We ran r2SCAN on NiAgSe3 in C2/m, no. 12 and found that its Drude plasma frequency is 0.65 eV, its root-mean-square Fermi velocity is 1.75 ×10⁵ m/s, its ρλ is 230 ×10⁻¹⁶ Ω m², its smallest principal plasma frequency is 0.28 eV, its largest intraband plasma frequency is 0.86 eV and its ρ_0λ along the best axis is 141 ×10⁻¹⁶ Ω m². When ErCuAs2 in P4/nmm is calculated with r2SCAN, the Drude plasma frequency is 5.43 eV, the root-mean-square Fermi velocity is 10.9 ×10⁵ m/s, the ρλ is 20.2 ×10⁻¹⁶ Ω m², the smallest principal plasma frequency is 1.24 eV, the largest intraband plasma frequency is 6.59 eV and the ρ_0λ along the best axis is 13.8 ×10⁻¹⁶ Ω m². We ran r2SCAN on CaCoGe2 in Cmcm and found that its Drude plasma frequency is 4.43 eV, its root-mean-square Fermi velocity is 4.99 ×10⁵ m/s, its ρλ is 12.9 ×10⁻¹⁶ Ω m², its smallest principal plasma frequency is 3.47 eV, its largest intraband plasma frequency is 5.28 eV and its ρ_0λ along the best axis is 9.15 ×10⁻¹⁶ Ω m². We ran r2SCAN on Sn3AgY3 in C2/m, no. 12 and found that its Drude plasma frequency is 1.87 eV, its root-mean-square Fermi velocity is 2.64 ×10⁵ m/s, its ρλ is 42.2 ×10⁻¹⁶ Ω m², its smallest principal plasma frequency is 1.65 eV, its largest intraband plasma frequency is 2.08 eV and its ρ_0λ along the best axis is 32.4 ×10⁻¹⁶ Ω m². We ran r2SCAN on TiRh2P12 in C2/c and found that its Drude plasma frequency is 1.68 eV, its root-mean-square Fermi velocity is 3.42 ×10⁵ m/s, its ρλ is 64.2 ×10⁻¹⁶ Ω m², its smallest principal plasma frequency is 1.38 eV, its largest intraband plasma frequency is 1.98 eV and its ρ_0λ along the best axis is 44.7 ×10⁻¹⁶ Ω m². We ran r2SCAN on FeTb2C4 in Ibam, no. 72 and found that its Drude plasma frequency is 0.62 eV, its root-mean-square Fermi velocity is 2.17 ×10⁵ m/s, its ρλ is 302 ×10⁻¹⁶ Ω m², its smallest principal plasma frequency is 0.46 eV, its largest intraband plasma frequency is 0.82 eV and its ρ_0λ along the best axis is 184 ×10⁻¹⁶ Ω m². When Hg3Tl4S2 in C2/m is calculated with r2SCAN+rVV10, the Drude plasma frequency is 1.62 eV, the root-mean-square Fermi velocity is 5.02 ×10⁵ m/s, the ρλ is 102 ×10⁻¹⁶ Ω m², the smallest principal plasma frequency is 1.44 eV, the largest intraband plasma frequency is 1.83 eV and the ρ_0λ along the best axis is 87.4 ×10⁻¹⁶ Ω m². When BiIn8 in I4/mmm, no. 139 is calculated with r2SCAN, the Drude plasma frequency is 7.32 eV, the root-mean-square Fermi velocity is 10.7 ×10⁵ m/s, the ρλ is 10.3 ×10⁻¹⁶ Ω m², the smallest principal plasma frequency is 7.11 eV, the largest intraband plasma frequency is 7.74 eV and the ρ_0λ along the best axis is 9.40 ×10⁻¹⁶ Ω m². We ran r2SCAN on Rh6CaSiP3 in P-6m2, no. 187 and found that its Drude plasma frequency is 3.00 eV, its root-mean-square Fermi velocity is 3.32 ×10⁵ m/s, its ρλ is 19.7 ×10⁻¹⁶ Ω m², its smallest principal plasma frequency is 2.70 eV, its largest intraband plasma frequency is 3.14 eV and its ρ_0λ along the best axis is 18.5 ×10⁻¹⁶ Ω m². When In3Pd2RuMg3 in P-62m, no. 189 is calculated with r2SCAN, the Drude plasma frequency is 3.90 eV, the root-mean-square Fermi velocity is 5.67 ×10⁵ m/s, the ρλ is 19.2 ×10⁻¹⁶ Ω m², the smallest principal plasma frequency is 3.83 eV, the largest intraband plasma frequency is 4.02 eV and the ρ_0λ along the best axis is 17.6 ×10⁻¹⁶ Ω m². We ran r2SCAN on AlMo2Sc in F-43m, no. 216 and found that its Drude plasma frequency is 0.76 eV, its root-mean-square Fermi velocity is 3.66 ×10⁵ m/s and its ρλ is 350 ×10⁻¹⁶ Ω m². When Sn2Ni2Th in P4/nmm, no. 129 is calculated with r2SCAN, the Drude plasma frequency is 4.22 eV, the root-mean-square Fermi velocity is 5.51 ×10⁵ m/s, the ρλ is 15.7 ×10⁻¹⁶ Ω m², the smallest principal plasma frequency is 3.72 eV, the largest intraband plasma frequency is 4.44 eV and the ρ_0λ along the best axis is 13.8 ×10⁻¹⁶ Ω m². When NiCa3C4 in C2/m, no. 12 is calculated with r2SCAN, the Drude plasma frequency is 2.99 eV, the root-mean-square Fermi velocity is 3.70 ×10⁵ m/s, the ρλ is 22.4 ×10⁻¹⁶ Ω m², the smallest principal plasma frequency is 2.33 eV, the largest intraband plasma frequency is 3.54 eV and the ρ_0λ along the best axis is 17.3 ×10⁻¹⁶ Ω m². We ran r2SCAN on Cu2Sr3O6 in I4/mmm, no. 139 and found that its Drude plasma frequency is 1.45 eV, its root-mean-square Fermi velocity is 2.54 ×10⁵ m/s, its ρλ is 61.3 ×10⁻¹⁶ Ω m², its smallest principal plasma frequency is 0.75 eV, its largest intraband plasma frequency is 1.70 eV and its ρ_0λ along the best axis is 46.0 ×10⁻¹⁶ Ω m². When ordered RhGa0.5Al0.5 in Pmma, no. 51 is calculated with r2SCAN, the Drude plasma frequency is 4.75 eV, the root-mean-square Fermi velocity is 6.80 ×10⁵ m/s, the ρλ is 17.1 ×10⁻¹⁶ Ω m², the smallest principal plasma frequency is 4.56 eV, the largest intraband plasma frequency is 4.95 eV and the ρ_0λ along the best axis is 15.7 ×10⁻¹⁶ Ω m². When Zn9AgIr2 in P4/mmm, no. 123 is calculated with r2SCAN, the Drude plasma frequency is 5.75 eV, the root-mean-square Fermi velocity is 8.19 ×10⁵ m/s, the ρλ is 12.7 ×10⁻¹⁶ Ω m², the smallest principal plasma frequency is 4.19 eV, the largest intraband plasma frequency is 6.38 eV and the ρ_0λ along the best axis is 10.5 ×10⁻¹⁶ Ω m².